First-principles data

- titanium disilicide (TiSi2) [Cmcm, no. 63], Ag(Ti), chemical potentials bounded by the elemental phases or spontaneous vacancy formation, competing compounds not considered: PBEsol on r²SCAN geometries (remark: not checked against measurements) solution energy of Ag under Ti-rich conditions, relative to bulk Ag 4.52 eV, solution energy of Ag under Si-rich conditions, relative to bulk Ag 2.51 eV
- trinickel silicide (Ni3Si) [Pm-3m, no. 221], Pt(i): PBEsol on r²SCAN geometries (remark: not checked against measurements; it pushes an atom of Ni off its site) heat of solution of Pt from bulk platinum 3.66 eV